Simulation summary

Task: estimate the r2SCAN+rVV10 result for Al (111) on top of trigonal SiO2 (01-11).
Answer: closest atomic contact across the interface 1.74 Å and interface dipole Δ -1.12 eV